Computed values

According to HSE06, AgMgGaSe3 (space group P21) has a net spin moment of 0.00 μB/atom. According to r2SCAN, HfMnNi6 (space group P63/mmc) has a net spin moment of 0.67 μB/atom. According to r2SCAN, MoBe4Cd3Sn8P16 (space group I-4) has a net spin moment of 0.00 μB/atom. According to r2SCAN+rVV10, NaCd2In6 (space group P42/mnm) has a net spin moment of 0.00 μB/atom. At the PBEsol level, La3Co (space group Pnma) shows a net spin moment of 0.00 μB/atom. At the r2SCAN level, Ho2Rh3Ga (space group R-3m) (remark: 4f moments left out) shows a net spin moment of 0.00 μB/atom. According to r2SCAN, Cu2HgGeSeS3 (space group Pmn21) has a net spin moment of 0.00 μB/atom. At the r2SCAN level, Ti3FeAs2 (space group Pmc21) shows a net spin moment of 0.00 μB/atom. According to r2SCAN+rVV10, 1T-platinum(IV) selenide has a net spin moment of 0.00 μB/atom. According to r2SCAN, Cs12Pb11BeBr24Cl12 (space group P1) has a net spin moment of 0.00 μB/atom. According to PBEsol, Ti8ON3 (space group C2/m) has a net spin moment of 0.00 μB/atom. According to PBEsol, Ta7V6 (space group R-3m) has a net spin moment of 0.00 μB/atom.